| Formula | Symmetry | Case | Method | V/N [Å³/atom] |
|---|---|---|---|---|
| CaInSn | P63/mmc, hexagonal | at 1 gigapascals | PET-OMat-S (machine-learned potential) | 27.2 |